DFT results

An oxygen divacancy in ordered Hf0.5Zr0.5O2 (Pc, No. 7) (two O sites: 2 Hf + 1 Zr at d̄ = 2.11 Å, and 2 Hf + 2 Zr at d̄ = 2.19 Å, M = 1 μB (q = +3), 0 μB (q = +2), metastable at q = +3) was studied in r2SCAN (remark: one charge is never the lowest (negative U); the pair isn't bound at some charges; the host also self-traps holes; such values missed their lab check), where its emission width at 0 K (hole capture at charge +2) equals 0.48 eV.